First-principles data

At the r²SCAN+rVV10 level, OsBr6F2 (space group P21/c) shows a centre-to-centre layer separation in the crystal of 4.30 Å and a shortest interlayer contact of 3.13 Å.
According to r²SCAN+rVV10, rhombohedral PdBa2Si (space group R3m, rhombohedral) has a centre-to-centre layer separation in the crystal of 8.86 Å and a shortest interlayer contact of 5.26 Å.
According to r²SCAN+rVV10, trigonal Nb3SBr6Cl (space group P3m1, trigonal) has a centre-to-centre layer separation in the crystal of 6.33 Å and a shortest interlayer contact of 3.58 Å.
At the r²SCAN+rVV10 level, Ho(NO3)3 (space group P21/c) shows a centre-to-centre layer separation in the crystal of 10.83 Å and a shortest interlayer contact of 2.89 Å.
At the r²SCAN+U+rVV10 level, monoclinic V3SeBr7 (space group Cm, monoclinic) shows a centre-to-centre layer separation in the crystal of 6.07 Å and a shortest interlayer contact of 3.79 Å.
At the r²SCAN+rVV10 level, triclinic Ce(H2PO2)3·H2O (space group P-1, triclinic) shows a centre-to-centre layer separation in the crystal of 6.74 Å and a shortest interlayer contact of 1.82 Å.
At the r²SCAN+rVV10 level, monoclinic PdSO3 (space group C2/m, monoclinic) shows a centre-to-centre layer separation in the crystal of 6.22 Å and a shortest interlayer contact of 3.15 Å.
At the r²SCAN+rVV10 level, BAsO3 (space group P21/c) shows a centre-to-centre layer separation in the crystal of 6.19 Å and a shortest interlayer contact of 2.82 Å.